Formula, Symmetry, System, Method, Energy of cleavage [J/m²]
trigonal VSSe, P3m1, "ultrathin sheet, N = 3 layers", PBE+D3(BJ), 0.55